DFT results

Within r²SCAN, titanium nitride (Fm-3m, cubic) (in tension along [210], other stresses relaxed) is found to have a transverse strain (along [001], at 1% tensile strain) of -0.2 %, a transverse strain (along [001], at 2.5% tensile strain) of -0.4 %, a transverse strain (along [001], at 5% tensile strain) of -0.8 %, a transverse strain (along [001], at 7.5% tensile strain) of -1.2 % and a transverse strain (along [001], at 10% tensile strain) of -1.6 %. Within r²SCAN, palladium (Fm-3m, cubic) (in tension along [110], other stresses relaxed) (remark: a lower, probably false magnetic state was set aside; run without spin, though a magnetic state lies lower at the highest stress) is found to have a transverse strain (along [001], at 8.1% tensile strain) of -7.9 %, a transverse strain (along [001], at 8.8% tensile strain) of -8.4 %, a transverse strain (along [001], at 9.4% tensile strain) of -8.9 %, a transverse strain (along [001], at 10% tensile strain) of -9.5 %, a transverse strain (along [001], at 10.6% tensile strain) of -10.0 % and a transverse strain (along [001], at 11.2% tensile strain) of -10.6 %. Within r²SCAN, tantalum (Im-3m, cubic) (in tension along [110], other stresses relaxed) (remark: past the first instability in r2SCAN) is found to have a transverse strain (along [001], at 40% tensile strain) of -8.4 %. cobalt disilicide (Fm-3m, cubic) (fluorite-type structure, under a constant hydrostatic pressure of 4 GPa, in tension along [100], other stresses relaxed, stress and strain counted from the hydrostatic state) was studied in r²SCAN (remark: run without spin, though a magnetic state lies lower at the highest stress; past the first instability in r2SCAN), where its transverse strain (perpendicular to the load and to [010], at 30% tensile strain) equals -7.9 %, its transverse strain (perpendicular to the load and to [010], at 32.5% tensile strain) equals -8.2 %, its transverse strain (perpendicular to the load and to [010], at 35% tensile strain) equals -8.5 %, its transverse strain (perpendicular to the load and to [010], at 37.5% tensile strain) equals -8.8 %, its transverse strain (perpendicular to the load and to [010], at 40% tensile strain) equals -9.1 % and its transverse strain (perpendicular to the load and to [010], at 42.5% tensile strain) equals -9.3 %. Within r²SCAN, a periodically ordered alloy containing 1 Sb_N per 8 N lattice sites in aluminum nitride (P63mc, hexagonal) (wurtzite structure, neutral Al8N7Sb cell of symmetry P3m1, in tension along [0001], other stresses relaxed) is found to have a transverse strain (perpendicular to the load and to [2-1-10], at 1% tensile strain) of -0.2 %, a transverse strain (perpendicular to the load and to [2-1-10], at 2.5% tensile strain) of -0.4 %, a transverse strain (perpendicular to the load and to [2-1-10], at 5% tensile strain) of -0.8 %, a transverse strain (perpendicular to the load and to [2-1-10], at 7.5% tensile strain) of -1.2 %, a transverse strain (perpendicular to the load and to [2-1-10], at 8.8% tensile strain) of -1.3 % and a transverse strain (perpendicular to the load and to [2-1-10], at 9.4% tensile strain) of -1.4 %. A periodically ordered alloy containing 1 Sn_Ge per 8 Ge lattice sites in germanium (Fd-3m, cubic) (neutral Ge7Sn cell of symmetry P-43m, in tension along [111], other stresses relaxed) was studied in r²SCAN, where its transverse strain (perpendicular to the load and to [1-10], at 1% tensile strain) equals -0.2 %, its transverse strain (perpendicular to the load and to [1-10], at 2.5% tensile strain) equals -0.4 %, its transverse strain (perpendicular to the load and to [1-10], at 5% tensile strain) equals -0.7 %, its transverse strain (perpendicular to the load and to [1-10], at 7.5% tensile strain) equals -0.9 %, its transverse strain (perpendicular to the load and to [1-10], at 10% tensile strain) equals -1.1 % and its transverse strain (perpendicular to the load and to [1-10], at 12.5% tensile strain) equals -1.3 %. A periodically ordered alloy containing 1 C_Ga per 8 Ga lattice sites in gallium arsenide (F-43m, cubic) (neutral Ga7CAs8 cell of symmetry F-43m, in tension along [111], other stresses relaxed) was studied in r²SCAN (remark: run without spin, though a magnetic state lies lower at the highest stress), where its transverse strain (perpendicular to the load and to [1-10], at 1% tensile strain) equals -0.2 %, its transverse strain (perpendicular to the load and to [1-10], at 2.5% tensile strain) equals -0.5 %, its transverse strain (perpendicular to the load and to [1-10], at 5% tensile strain) equals -1.0 %, its transverse strain (perpendicular to the load and to [1-10], at 6.2% tensile strain) equals -1.3 %, its transverse strain (perpendicular to the load and to [1-10], at 7.5% tensile strain) equals -1.5 % and its transverse strain (perpendicular to the load and to [1-10], at 10% tensile strain) equals -1.8 %. Within r²SCAN, nickel monosilicide (Pnma, orthorhombic) (MnP-type structure, axes b < a < c, in tension along [100], other stresses relaxed) is found to have a transverse strain (along [010], at 1% tensile strain) of -0.9 %, a transverse strain (along [010], at 2.5% tensile strain) of -2.3 %, a transverse strain (along [010], at 3.1% tensile strain) of -2.7 %, a transverse strain (along [010], at 3.8% tensile strain) of -3.3 % and a transverse strain (along [010], at 4.1% tensile strain) of -3.7 %. Within r²SCAN, CaF2 (Fm-3m) (fluorite-type structure, in tension along [110], other stresses relaxed) (remark: past the first instability in r2SCAN) is found to have a transverse strain (perpendicular to the load and to [001], at 12.5% tensile strain) of -4.7 %, a transverse strain (perpendicular to the load and to [001], at 15% tensile strain) of -5.5 %, a transverse strain (perpendicular to the load and to [001], at 17.5% tensile strain) of -6.0 %, a transverse strain (perpendicular to the load and to [001], at 20% tensile strain) of -6.5 %, a transverse strain (perpendicular to the load and to [001], at 22.5% tensile strain) of -7.0 % and a transverse strain (perpendicular to the load and to [001], at 25% tensile strain) of -7.5 %. iridium (Fm-3m, cubic) (in compression along [100], other stresses relaxed) was studied in r²SCAN, where its transverse strain (along [010], at 0.8% compressive strain) equals 0.2 %, its transverse strain (along [010], at 2% compressive strain) equals 0.6 %, its transverse strain (along [010], at 4% compressive strain) equals 1.3 %, its transverse strain (along [010], at 6% compressive strain) equals 2.0 % and its transverse strain (along [010], at 8% compressive strain) equals 2.9 %. Within r²SCAN, C (Fd-3m) (under a constant hydrostatic tension of 2 GPa, in tension along [100], other stresses relaxed, stress and strain counted from the hydrostatic state) is found to have a transverse strain (perpendicular to the load and to [010], at 1% tensile strain) of -0.1 %, a transverse strain (perpendicular to the load and to [010], at 2.5% tensile strain) of -0.2 %, a transverse strain (perpendicular to the load and to [010], at 5% tensile strain) of -0.3 %, a transverse strain (perpendicular to the load and to [010], at 7.5% tensile strain) of -0.4 %, a transverse strain (perpendicular to the load and to [010], at 10% tensile strain) of -0.4 % and a transverse strain (perpendicular to the load and to [010], at 12.5% tensile strain) of -0.4 %. Within r²SCAN, silicon carbide (P63mc, hexagonal) (4H polytype, in compression along [0001], other stresses relaxed) is found to have a transverse strain (perpendicular to the load and to [2-1-10], at 21.5% compressive strain) of 4.9 % and a transverse strain (perpendicular to the load and to [2-1-10], at 22% compressive strain) of 5.1 %. cadmium telluride (F-43m, cubic) (in tension along [100], other stresses relaxed) was studied in r²SCAN, where its transverse strain (perpendicular to the load and to [010], at 1% tensile strain) equals -0.4 %, its transverse strain (perpendicular to the load and to [010], at 2.5% tensile strain) equals -1.0 %, its transverse strain (perpendicular to the load and to [010], at 5% tensile strain) equals -1.9 %, its transverse strain (perpendicular to the load and to [010], at 7.5% tensile strain) equals -2.8 %, its transverse strain (perpendicular to the load and to [010], at 10% tensile strain) equals -3.7 % and its transverse strain (perpendicular to the load and to [010], at 12.5% tensile strain) equals -4.5 %. boron arsenide (F-43m, cubic) (in tension along [110], other stresses relaxed) was studied in r²SCAN, where its transverse strain (along [001], at 30% tensile strain) equals -9.5 %.